DFT results

r2SCAN-D4//ωB97X-D3(BJ) gives the gas-phase dissociative ionization e⁻ + HfCl3(Me-amd) → HfCl2(Me-amd) + Cl⁺ + 2 e⁻ (Me-amd: N,N'-dimethylacetamidinato) (remark: not checked against measurements) a thermochemical onset at 0 K of 18.22 eV.
PBE0-D3(BJ)//ωB97X-D3(BJ) gives the dissociative attachment process e + SbHBr → H + SbBr⁻ in the gas phase (remark: not checked against measurements) a thermochemical onset at 0 K of 0.89 eV.
B2GP-PLYP-D3(BJ)//ωB97X-D3(BJ) gives O⁻ formation from gaseous MoO2ClBr by electron-induced ion-pair dissociation, leaving MoOClBr⁺ (remark: not checked against measurements) a thermochemical onset at 0 K of 13.90 eV.
CCSD(T)//ωB97X-D3(BJ) gives the gas-phase ion-pair formation e⁻ + HMe-amd → Me-amd⁺ (rearranged) + H⁻ + e⁻ (parent molecule: N,N'-dimethylacetamidine) (remark: not checked against measurements) a thermochemical onset at 0 K of 11.55 eV.